Within Boltzmann equation in r2SCAN+U, Na2Ni3O6 in C2/m (temperature: 300) is found to have an average phonon linewidth-to-frequency ratio at room temperature from the Boltzmann transport equation with r2SCAN+U of 1.03 % and a relative contribution of phonon coherences to the lattice thermal conductivity at room temperature (BTE, r2SCAN+U) of 3.46 %.

Within r2SCANh, orthorhombic HgCd<sub>2</sub>Se<sub>3</sub> in Fdd2, No. 43 is found to have a calculated lowest direct bandgap of 0.94 eV, a calculated band gap including spin-orbit coupling of 0.82 eV, a density of 6.35 g/cm³ and an E<sub>hull</sub> (compound itself excluded from the hull) of 4 meV atom⁻¹.

monoclinic Ce<sub>2</sub>Co<sub>2</sub>Ge<sub>2</sub>C (001) in C2/m, No. 12 was studied in r²SCAN, where its E<sub>vac</sub> − E<sub>F</sub> equals 2.7 eV.

trigonal Zn<sub>2</sub>SeS in P3m1, No. 156 was studied in r2SCAN+rVV10, where its largest principal value of the r2SCAN BTE lattice thermal conductivity tensor at room temperature equals 18.64 W/mK.

Ti2ZnC in P63/mmc was studied in r²SCAN, where its compression modulus equals 133 GPa.

tetragonal Al<sub>2</sub>GeTe in I-42d, No. 122 (temperature: 300, mass of: Al, mass: 69.7) was studied in Boltzmann equation in r2SCAN+rVV10, with Al's mass set to 69.7, where its average lattice thermal conductivity at room temperature (BTE, r2SCAN) with the atomic mass of one element changed equals 13.86 W/mK, its largest principal value of the r2SCAN BTE lattice thermal conductivity tensor at room temperature with the mass of one element artificially altered equals 14.06 W/mK, its lattice thermal conductivity along the least conductive direction at room temperature (BTE, r2SCAN, one element's atomic mass modified) equals 13.45 W/mK, its lattice thermal conductivity anisotropy κ<sub>max</sub>/κ<sub>min</sub> at room temperature with one element's mass changed (BTE, r2SCAN) equals 1.05, its direction-averaged κ<sub>L</sub> at room temperature without isotope scattering (r2SCAN phonon BTE, modified atomic mass for one element) equals 14.23 W/mK and its mean phonon Γ/ω at room temperature (r2SCAN BTE, atomic mass of one species altered) equals 0.80 %.

Within r2SCAN+rVV10, orthorhombic Sr<sub>2</sub>Al<sub>2</sub>O<sub>5</sub> (110) in Ima2, No. 46 is found to have a surface energy per unit area of 1.5 J/m2.

rhombohedral La<sub>6</sub>MoO<sub>12</sub> in R-3, No. 148 (temperature: 300) was studied in Boltzmann equation in the hybrid HSE06, where its average lattice thermal conductivity at room temperature from the Boltzmann transport equation (HSE06) equals 2.39 W/mK, its HSE06 Boltzmann-transport lattice thermal conductivity κ<sub>l</sub> along the poorest-conducting direction at room temperature equals 2.24 W/mK, its HSE06 Boltzmann-transport lattice thermal conductivity anisotropy (highest/lowest direction) at room temperature equals 1.20, its average phonon broadening relative to mode frequency at room temperature from the BTE with the HSE06 hybrid functional equals 4.01 % and its relative weight of the Wigner coherence term in κ<sub>lat</sub> at room temperature (BTE with the HSE06 hybrid functional) equals 19.65 %.

NbNi4Ag in F-43m was studied in r²SCAN, where its calculated electronic band gap equals 0.0 eV.

monoclinic Cu<sub>2</sub>Ga<sub>2</sub>SeS<sub>3</sub> in C2, No. 5 was studied in r²SCAN, where its calculated electronic band gap equals 1.1 eV. Experiment gives CuGaS1.5Se0.5 (alloy, I-42d) an optical gap of 2.14 eV (absorption).

rhombohedral CoAl<sub>3</sub>O<sub>6</sub> in R3, No. 146 was studied in Meep, on r2SCAN with the gap of HSE06, where its wire-grid PER at 193 nm equals 15.7 dB and its wire-grid transmission for the passed polarisation at 193 nm equals 22 %.

Within isotropic Eliashberg theory in r2SCAN, LaPdZnSi2 in I-4m2 is found to have an isotropic Eliashberg T<sub>c</sub> (r2SCAN, SOC-corrected where applicable) of 0.0 K.